DFT results

Int-1 on the aqueous F⁻ pathway breaking the Si-Ge bond of the cluster Si(OH)F₂-GeH₃ (model of SiGe), 3 further explicit waters, etchant at 1 mol/L, associative path; at this point: adduct | ωB97M-V/SMD//B3LYP-D4 | Si–Ge(leaving group) Wiberg bond index: 0.86 | IAO partial charge of the central Si: 1.68 e | q_IAO(leaving Ge): 0.09 e